Calculated properties

At the r2SCAN meta-GGA level, hexagonal Cu3Ni (P63/mmc) shows a PDOS(EF) of nickel 3d orbitals per eV per atom of Ni of 0.69 and a PDOS(EF) of copper 3d orbitals per eV per atom of Cu of 0.15. At the r2SCAN meta-GGA level, hexagonal Ir3Sc2Si (P63/mmc) shows a PDOS(EF) of scandium 3d orbitals per eV per atom of Sc of 0.39, a PDOS(EF) of iridium 5d orbitals per eV per atom of Ir of 0.45 and a PDOS(EF) of silicon 3p orbitals per eV per atom of Si of 0.30. According to r2SCAN+U+rVV10, trigonal Mn2BaCsI8 (P-3) has a PDOS(EF) of barium 5d orbitals per eV per atom of Ba of 0.057, a PDOS(EF) of manganese 3d orbitals per eV per atom of Mn of 0.23 and a PDOS(EF) of iodine 5p orbitals per eV per atom of I of 0.77. At the r2SCAN meta-GGA level, orthorhombic In5Ag5Ba2 (Pmmm) shows a PDOS(EF) of barium 5d orbitals per eV per atom of Ba of 0.79, a PDOS(EF) of silver 4d orbitals per eV per atom of Ag of 0.048, a PDOS(EF) of indium 5s orbitals per eV per atom of In of 0.077 and a PDOS(EF) of indium 5p orbitals per eV per atom of In of 0.47. According to r2SCAN meta-GGA, Sc6Cu2In (Immm) has a PDOS(EF) of scandium 3d orbitals per eV per atom of Sc of 0.73, a PDOS(EF) of copper 3d orbitals per eV per atom of Cu of 0.10, a PDOS(EF) of indium 5s orbitals per eV per atom of In of 0.020 and a PDOS(EF) of indium 5p orbitals per eV per atom of In of 0.28. According to r2SCAN meta-GGA, monoclinic SnCo2La2GeC (Cm) has a PDOS(EF) of lanthanum 5d orbitals per eV per atom of La of 0.51, a PDOS(EF) of lanthanum 4f orbitals per eV per atom of La of 0.075, a PDOS(EF) of cobalt 3d orbitals per eV per atom of Co of 0.81, a PDOS(EF) of tin 5s orbitals per eV per atom of Sn of 0.014, a PDOS(EF) of tin 5p orbitals per eV per atom of Sn of 0.37 and a PDOS(EF) of germanium 4s orbitals per eV per atom of Ge of 0.017. At the r2SCAN+rVV10 level, orthorhombic PdLaSb3 (Pbcm) shows a PDOS(EF) of lanthanum 5d orbitals per eV per atom of La of 0.15, a PDOS(EF) of lanthanum 4f orbitals per eV per atom of La of 0.060, a PDOS(EF) of palladium 4d orbitals per eV per atom of Pd of 0.14, a PDOS(EF) of antimony 5s orbitals per eV per atom of Sb of 0.030 and a PDOS(EF) of antimony 5p orbitals per eV per atom of Sb of 0.23. According to r2SCAN meta-GGA, monoclinic CoLa3Ca (C2/m) has a PDOS(EF) of calcium 3d orbitals per eV per atom of Ca of 0.49, a PDOS(EF) of lanthanum 5d orbitals per eV per atom of La of 1.12, a PDOS(EF) of lanthanum 4f orbitals per eV per atom of La of 0.085 and a PDOS(EF) of cobalt 3d orbitals per eV per atom of Co of 0.28. According to r2SCAN meta-GGA, tetragonal Rh5WMg4 (P4/mmm) has a PDOS(EF) of tungsten 5d orbitals per eV per atom of W of 1.25 and a PDOS(EF) of rhodium 4d orbitals per eV per atom of Rh of 0.55. At the r2SCAN meta-GGA level, Pd7AlP2Te2 (I4/mmm) shows a PDOS(EF) of palladium 4d orbitals per eV per atom of Pd of 0.14, a PDOS(EF) of aluminum 3p orbitals per eV per atom of Al of 0.19, a PDOS(EF) of phosphorus 3p orbitals per eV per atom of P of 0.29, a PDOS(EF) of tellurium 5s orbitals per eV per atom of Te of 0.022 and a PDOS(EF) of tellurium 5p orbitals per eV per atom of Te of 0.56. At the r2SCAN meta-GGA level, BaAu2Zn9 (I41/amd) shows a PDOS(EF) of barium 5d orbitals per eV per atom of Ba of 0.87, a PDOS(EF) of gold 5d orbitals per eV per atom of Au of 0.062 and a PDOS(EF) of zinc 3d orbitals per eV per atom of Zn of 0.006. At the r2SCAN meta-GGA level, tetragonal IrRh4Y5 (P4/mmm) shows a PDOS(EF) of yttrium 4d orbitals per eV per atom of Y of 0.26, a PDOS(EF) of rhodium 4d orbitals per eV per atom of Rh of 0.39 and a PDOS(EF) of iridium 5d orbitals per eV per atom of Ir of 0.46. According to r2SCAN meta-GGA, cubic MnMoV2 (Fm-3m) has a PDOS(EF) of vanadium 3d orbitals per eV per atom of V of 0.47, a PDOS(EF) of molybdenum 4d orbitals per eV per atom of Mo of 0.21 and a PDOS(EF) of manganese 3d orbitals per eV per atom of Mn of 0.31. According to r2SCAN meta-GGA, tetragonal Ga5MnZr (P4/mmm) has a PDOS(EF) of zirconium 4d orbitals per eV per atom of Zr of 0.48, a PDOS(EF) of manganese 3d orbitals per eV per atom of Mn of 0.57, a PDOS(EF) of gallium 4s orbitals per eV per atom of Ga of 0.028 and a PDOS(EF) of gallium 4p orbitals per eV per atom of Ga of 0.13. At the r2SCAN meta-GGA level, tetragonal Pt2Sc2La2O (I4/mmm) shows a PDOS(EF) of lanthanum 5d orbitals per eV per atom of La of 0.90, a PDOS(EF) of lanthanum 4f orbitals per eV per atom of La of 0.086, a PDOS(EF) of scandium 3d orbitals per eV per atom of Sc of 0.67, a PDOS(EF) of platinum 5d orbitals per eV per atom of Pt of 0.12 and a PDOS(EF) of oxygen 2p orbitals per eV per atom of O of 0.024. At the r2SCAN meta-GGA level, trigonal InNbTaC (P-3m1) shows a PDOS(EF) of tantalum 5d orbitals per eV per atom of Ta of 0.72, a PDOS(EF) of niobium 4d orbitals per eV per atom of Nb of 0.69, a PDOS(EF) of indium 5s orbitals per eV per atom of In of 0.004, a PDOS(EF) of indium 5p orbitals per eV per atom of In of 0.13 and a PDOS(EF) of carbon 2p orbitals per eV per atom of C of 0.064. According to r2SCAN meta-GGA, tetragonal Fe4YSi6 (I-42m) has a PDOS(EF) of yttrium 4d orbitals per eV per atom of Y of 0.016, a PDOS(EF) of iron 3d orbitals per eV per atom of Fe of 0.069 and a PDOS(EF) of silicon 3p orbitals per eV per atom of Si of 0.012. At the r2SCAN meta-GGA level, Ta4RhC2 (Cmcm) shows a PDOS(EF) of tantalum 5d orbitals per eV per atom of Ta of 0.51, a PDOS(EF) of rhodium 4d orbitals per eV per atom of Rh of 0.68 and a PDOS(EF) of carbon 2p orbitals per eV per atom of C of 0.10. At the r2SCAN meta-GGA level, rhombohedral CuPt3As8 (R-3) shows a PDOS(EF) of platinum 5d orbitals per eV per atom of Pt of 0.17, a PDOS(EF) of copper 3d orbitals per eV per atom of Cu of 0.35, a PDOS(EF) of arsenic 4s orbitals per eV per atom of As of 0.052 and a PDOS(EF) of arsenic 4p orbitals per eV per atom of As of 0.29. At the r2SCAN meta-GGA level, tetragonal GaNi14Cr (P4/mmm) shows a PDOS(EF) of chromium 3d orbitals per eV per atom of Cr of 0.88, a PDOS(EF) of nickel 3d orbitals per eV per atom of Ni of 0.92, a PDOS(EF) of gallium 4s orbitals per eV per atom of Ga of 0.041 and a PDOS(EF) of gallium 4p orbitals per eV per atom of Ga of 0.20. According to r2SCAN meta-GGA, Ti3Nb2In (P4/mmm) has a PDOS(EF) of titanium 3d orbitals per eV per atom of Ti of 0.67, a PDOS(EF) of niobium 4d orbitals per eV per atom of Nb of 0.70, a PDOS(EF) of indium 5s orbitals per eV per atom of In of 0.022 and a PDOS(EF) of indium 5p orbitals per eV per atom of In of 0.32. According to r2SCAN meta-GGA, monoclinic Bi2AlTi8 (C2/m) has a PDOS(EF) of titanium 3d orbitals per eV per atom of Ti of 0.62, a PDOS(EF) of aluminum 3p orbitals per eV per atom of Al of 0.11, a PDOS(EF) of bismuth 6s orbitals per eV per atom of Bi of 0.016 and a PDOS(EF) of bismuth 6p orbitals per eV per atom of Bi of 0.11. At the r2SCAN meta-GGA level, rhombohedral Mn4As6S3 (R3m) shows a PDOS(EF) of manganese 3d orbitals per eV per atom of Mn of 0.33, a PDOS(EF) of arsenic 4s orbitals per eV per atom of As of 0.047, a PDOS(EF) of arsenic 4p orbitals per eV per atom of As of 0.20 and a PDOS(EF) of sulfur 3p orbitals per eV per atom of S of 0.27. According to r2SCAN meta-GGA, orthorhombic Nb5B6 (Cmmm) has a PDOS(EF) of niobium 4d orbitals per eV per atom of Nb of 0.50 and a PDOS(EF) of boron 2p orbitals per eV per atom of B of 0.062.